DFT results

According to r²SCAN, Ga5RuU in P4/mmm has a magnetization M of 0.00 μB/atom.
According to r²SCAN, aluminium tantalate (AlTaO4) in C2/m has an incompressibility of 202 GPa.
At the r2SCAN+rVV10 level, AgNa2Sb in P63/mmc shows an enthalpy of formation of -0.40 eV/atom.
At the HSE06 level, Cu2HgCl4 in P-42m shows a magnetization M of 0.00 μB/atom.